Simulation summary

Formula, Case, Theory, Remark, "Energy change from the bare film (per O added as a peroxide, taking up O2, negative if favorable) [eV]"
"freestanding Hf0.5Zr0.5O2 membrane with (110) faces and 6 cation layers, derived from the tetragonal P42/nmc polymorph", "orientation referred to a 3.6 Å × 3.6 Å × 5.2 Å cell, cation planes alternately Hf and Zr, peroxide formed by adding 2 O per 26 Å² to each face", PBEsol on r2SCAN+rVV10 geometries, not checked against measurements; the bare film is only metastable; it may have no barrier to the lower form; only metastable, -0.161